Simulation summary

ωB97M-V//ωB97X-D3(BJ) run on gaseous AgCl, name: silver monochloride finished: electron affinity (adiabatic) = 1.42 eV
ωB97M-V//ωB97X-D3(BJ) run on gaseous CoH(iPr-amd), name: (N,N'-diisopropylacetamidinato)hydridocobalt (remark: not checked against measurements) finished: electron affinity (adiabatic) = 0.65 eV, anion vertical electron detachment energy (VEDE) = 1.01 eV
PBE0-D3(BJ)//ωB97X-D3(BJ) run on gaseous VCpF, name: (cyclopentadienyl)fluorovanadium (remark: not checked against measurements; a ground state's spin is unsure; the ion is at best metastable; a dipole-bound anion wouldn't show in this basis) finished: electron affinity (adiabatic) = -0.03 eV
ωB97M-V//ωB97X-D3(BJ) run on gaseous VHEt2, name: diethylhydridovanadium (remark: not checked against measurements) finished: adiabatic electron affinity (AEA) for forming the rearranged anion = 0.95 eV
ωB97M-V//ωB97X-D3(BJ) run on gaseous MgCp(tBu), name: (tert-butyl)(cyclopentadienyl)magnesium (remark: not checked against measurements; the ion is at best metastable) finished: electron affinity (adiabatic) = -0.05 eV, anion vertical electron detachment energy (VEDE) = 0.41 eV
ωB97M-V//ωB97X-D3(BJ) run on gaseous Mg(EtCp)(OH), name: (ethylcyclopentadienyl)(hydroxo)magnesium (remark: not checked against measurements; the ion is at best metastable) finished: electron affinity (adiabatic) = -0.01 eV, anion vertical electron detachment energy (VEDE) = 0.57 eV
PBE0-D3(BJ)//ωB97X-D3(BJ) run on gaseous AsH(NEt2)2, name: bis(diethylamino)arsine (remark: not checked against measurements; the ion is at best metastable) finished: electron affinity (adiabatic) = -0.45 eV, anion vertical electron detachment energy (VEDE) = 0.87 eV
ωB97M-V//ωB97X-D3(BJ) run on gaseous CuCl, name: copper monochloride finished: electron affinity (adiabatic) = 1.28 eV
ωB97M-V//ωB97X-D3(BJ) run on gaseous As(NH2)(NHtBu), name: amido(tert-butylamido)arsenic (remark: not checked against measurements) finished: electron affinity (adiabatic) = 0.75 eV
CCSD(T)//ωB97X-D3(BJ) run on gaseous AlCl2(dmae), name: dichloro(2-dimethylaminoethoxo)aluminium (remark: not checked against measurements; the ion is at best metastable; a dipole-bound anion wouldn't show in this basis) finished: electron affinity (adiabatic) = -0.46 eV
r²SCAN-D4//ωB97X-D3(BJ) run on gaseous C(OH)2, name: dihydroxocarbon (remark: not checked against measurements; this method's vertical and adiabatic electronic energies are in an impossible order, so at least one is poor) finished: AEA to a weakly bound anionic complex of fragments = 1.80 eV, vertical detachment energy (VDE) of the anion as a loosely bound fragment complex = 1.28 eV
B2GP-PLYP-D3(BJ)//ωB97X-D3(BJ) run on gaseous Cr(CO)4(NCMe), name: (acetonitrile)tetracarbonylchromium (remark: not checked against measurements; the ion may have a lower form; spin-contaminated) finished: adiabatic electron affinity (AEA) for forming the rearranged anion = 0.76 eV